Simulation summary

crystal & space group & method & interband ε$_2$ at 3 eV & interband ε$_2$ at 5 eV \\
\hline
HfPt5 & Cmmm & r2SCAN & 16 & 11 \\